Computed values

Q: What does DFT (r2SCAN) give for manganese at the Σ13 (510)[001] symmetric tilt boundary of body-centered cubic Mo (solute swapped for a Mo atom 2.2 Å from the plane of the boundary, one per 0.76 nm² of boundary area) (remark: this method missed its lab check)?
A: The energy change on moving the solute from a substitutional site in bulk Mo to the segregation site is -0.12 eV.